Calculated properties

Compound; Space group; Functional; Result
SrAl2H2; P-3m1; DFT-r2SCAN; "Sr 4d partial density of states at the Fermi level per eV per Sr atom 0.088; Al 3p partial density of states at the Fermi level per eV per Al atom 0.067; H 1s partial density of states at the Fermi level per eV per H atom 0.002"
Nb₆Mo₅Ru; Immm; DFT-r2SCAN; "Nb 4d partial density of states at the Fermi level per eV per Nb atom 0.34; Mo 4d partial density of states at the Fermi level per eV per Mo atom 0.59; Ru 4d partial density of states at the Fermi level per eV per Ru atom 0.52"